DFT results

compound; space group; system; theory; remark; result
ordered In₀.₅Ga₀.₅Se; R3m; atomically thin sheet, 2-layer; PBE+D3(BJ); -; "mean distance to the nearest neighbour 2.573 Å; height between the outermost atoms 13.28 Å; mean spacing of the layers 8.153 Å"
Ba2PtH6; Cmce; (110) surface, 5.4 Å film; AM05; -; electron affinity 1.24 eV
WMoGeSi₃; P4mm; rhenium-on-molybdenum substitution, 1/4 substitution; MACE-MPA-0 (machine-learned potential); -; substitution energy 0.46 eV
(010) ordered W₀.₇₅Mo₀.₂₅Si₂ surface; Immm; 3.9 Å thick; PBE; -; work function 4.50 eV
(100) beta-tin-type indium(III) antimonide surface; I-4m2; 8.7 Å thick; PBEsol; -; "mean distance to the nearest neighbour 2.981 Å; distance between the film's outermost nuclei 5.967 Å; shortest distance between two atoms 2.953 Å"
(11-20) Cu₂AlGaO₄ surface; P-3m1; 4.4 Å thick; PBE; -; electron affinity 3.89 eV
CdPd₅Au₃In₃Sn₃; P31m; pair in the far arrangement; r2SCAN; -; "lattice constant a 7.803 Å; lattice constant c 11.39 Å; shortest distance between the two Cd atoms 5.693 Å"
Nb₂CN; Pmm2; neutral nitrogen vacancy defect, 32-atom supercell, elemental reference states; AM05; doubtful: it includes the strain energy of another functional's geometry; formation energy 3.92 eV
B3N2P; P3m1; (11-20) surface, 4.1 Å film; PBE; -; work function 5.11 eV
CuClBr; Cm; atomically thin sheet, 3-layer; PBE+D3(BJ); doubtful; work function 6.51 eV
(001) arsenopyrite iron sulfarsenide surface; -; 10.5 Å thick; PBEsol; doubtful; surface energy 1.34 J/m²
Fe3Pt; -; (111) film, about 11 Å thick; LDA; -; magnetic moment 1.95 μB per atom
ordered Zr₀.₅Ti₀.₅N; R-3m; neutral zirconium-on-titanium antisite defect, 28-atom supercell, elemental reference states; PET-MAD-S 1.6 (machine-learned potential); -; formation energy 0.10 eV
ZrAg₅Sn₂; Pmm2; cadmium-on-tin substitution (site 1 of 2), 1/8 substitution; PET-OMAD-S (machine-learned potential); doubtful: it relaxed to a cell whose proportions differ from the given one's by over 8%; substitution energy 0.29 eV
CuPt-ordered Ga₀.₅Al₀.₅As; -; cadmium-on-gallium substitution, 1/7 substitution; PBEsol; -; substitution energy 1.23 eV
(001) nickel(II) tungstate surface; P2/c; 9.8 Å thick; r2SCAN; -; ionization energy 6.89 eV